{"formula": "LaY2Ag3", "sg": "P4/mmm", "xc": "rSCAN", "theoretical electronic band gap [eV]": 0.0}
{"formula": "(112̄0) Ni₂AgAl₃ surface", "sg": "P3m1, No. 156", "case": "4.2 Å film", "xc": "HSE06", "theoretical electronic band gap [eV]": 0.0}
{"formula": "Mg₄Pd₅Au", "sg": "P4/mmm, No. 123", "xc": "HISS", "theoretical electronic band gap [eV]": 0.0}
{"formula": "Cd3Zn2S3Te2", "sg": "I-4m2", "xc": "N12", "theoretical electronic band gap [eV]": 0.7}
{"formula": "CaY₂Te₃", "case": "(010) film, about 9 Å thick", "xc": "HSEsol", "theoretical electronic band gap [eV]": 0.0}
{"formula": "(101̄0) Zr₂Ni₄GaSb surface", "sg": "P3̄m1, No. 164", "case": "7.1 Å film", "xc": "HSE06", "theoretical electronic band gap [eV]": 0.0}
{"formula": "Ge4SSe2Te", "sg": "Pm", "case": "sheet, 1 layer", "xc": "evGW0@r²SCAN", "theoretical electronic band gap [eV]": 2.5}
{"formula": "C14 Laves phase YbCd₂", "xc": "r2SCAN", "theoretical electronic band gap [eV]": 0.0}